DFT results

formula & symmetry & functional & remark & energy of mixing ΔE_mix (reference states: RbCuO2 and RbAuO2, both in space group Cmcm) [meV/atom] \\
\hline
Au3CuRb4O8 & Cm & SCAN0 & doubtful: it includes the strain energy of another functional's geometry & 5.571 \\